[r2SCAN meta-GGA] Ti2CN (space group I41/amd), Zr on Ti's site, an ordered alloy: Bader charge of Zr = 2.05 e, magnetic moment of Zr = 0 μB, relaxation volume = 6.2 Å³, shortest Zr-N distance = 2.20 Å, shortest Zr-C distance = 2.21 Å
[HSE06 hybrid DFT] bixbyite yttrium oxide, F at the O position complexed with Hf at the Y position, charge -1, spin 1/2, on the Y site with 6 O at a mean 2.28 Å, about C1 symmetry, nucleus: F with 3 Y at 2.26 to 2.38 Å, part of the defect, 2.32 Å from the atom with the most spin (remark: in a test radical the isotropic part was over 25% off the all-electron value): isotropic ¹⁹F hyperfine coupling a = 9.85 MHz, axial ¹⁹F hyperfine coupling b (A∥ = a + 2b) = 2.04 MHz
[harmonic transition-state theory on RPBE//rev-vdW-DF2] dissociation of adsorbed Rh(hfac)(CO)2 into adsorbed Rh(hfac)(CO) and adsorbed CO on Rh(111) carrying 23.5 preadsorbed B atoms per nm², 1.57 nm² cell, hfac: hexafluoroacetylacetonate (remark: the surface itself rearranges; the layer has a lower arrangement that the search missed; the barrier may be too high, as the path starts above the reactants' lowest state; the search may have missed a lower arrangement of the layer; may be too fast, as any rise to the separated fragments isn't counted): log10 of the forward rate constant in s⁻¹ (200 °C) = 3.5, log10 of the forward rate constant in s⁻¹ (300 °C) = 5.0, log10 of the forward rate constant in s⁻¹ (400 °C) = 6.1
[LAK on r2SCAN geometries] amorphous InGaZnO_x (In/Ga/Zn molar ratio 1/1/2), H atom (neighbours Ga at 1.63 Å (which has 3 O), Zn at 1.89 Å (3 O); nearest O at 2.64 and 2.74 Å) at an O vacancy holding one H (charge +1; as H on metal; the missing O was bonded to 1 In, 1 Ga and 2 Zn; nearest metals Ga at 1.8 Å, Zn at 2.2 Å, In at 2.5 Å, Zn at 2.9 Å and Ga at 3.2 Å) (remark: such values missed their lab check, which had only other elements; a learned potential made the glass): quadrupole coupling C_Q of ²H = 0.071 MHz, field-gradient asymmetry η = 0.28